atomic I adsorbed on Ru/Si-terminated CsCl-type RuSi(110) precovered with 2.9 Me-amd per nm², 1.7 nm² cell, Me-amd: N,N'-dimethylacetamidinate / rev-vdW-DF2 (remark: the layer rearranges into a higher form than its reference, and a lower one may exist) / net Bader charge on the adsorbate: -0.37 e / work function change on adsorption: 0.08 eV / highest harmonic wavenumber of the adsorbate: 93 cm-1
elementary step SiClI* → SiCl* + I* on Si-terminated MoSi2(10-11) (hexagonal phase) / harmonic transition-state theory on rev-vdW-DF2 (remark: this method missed its lab check on barriers; the surface itself rearranges; the saddle has no imaginary mode on a rigid slab; the barrier may be too low, as DFT didn't follow the whole path) / log10 of the forward rate constant in s⁻¹ (200 °C): 9.2 / log10 of the forward rate constant in s⁻¹ (300 °C): 9.8 / log10 of the forward rate constant in s⁻¹ (400 °C): 10.2 / log10 of the backward rate constant in s⁻¹ (300 °C, per site at unit coverages): 4.9
elementary step *Al(CH3)3Cl + *Rh(CO)2 → *Al(CH3)2Cl + *Rh(CH3)(CO)2 on the Rh(111) surface / r2SCAN+rVV10//rev-vdW-DF2 (remark: this method puts whole depositions too far uphill; a pose with a barely broken bond is lower; the slab's lower magnetic state isn't used) / reaction energy (each species adsorbed separately): -1.36 eV
3C-carborundum in F-43m, Fe substitutional on C (FeC), charge state +1, 1 unpaired electron, off-center Fe, resembling a vacancy-interstitial pair, phonon-carrier scattering neglected / r2SCAN + T-matrix and Boltzmann transport (remark: this method missed its lab check on dopants that give free carriers; the defect's scattering is probably a little low; leaves out scattering by the defect's spin or reorientation; may not be converged in the phonon mesh; rough, as it's largely extrapolated to long waves) / lattice thermal conductivity at 300 K (1e21 defects/cm³): 64.8 W/(m K)